Calculated properties

| Formula | Case | Functional | Remark | Indium-115 isotropic HFC constant [MHz] | Anisotropic ¹¹⁵In hyperfine interaction constant b (A∥ = a + 2b) [MHz] |
|---|---|---|---|---|---|
| cubic In2O3 | Os on the In site, charge +1, spin 1, on the In site with 6 O at a mean 2.18 Å, about Ci symmetry, nucleus: In with 6 O at 2.13 to 2.24 Å, 3.36 Å from the atom with the most spin, mean of 2 alike | PBEsol on HSE06 geometries | rough, as it's sensitive to the k-mesh; the isotropic part lacks core polarization | -69.0 | 1.35 |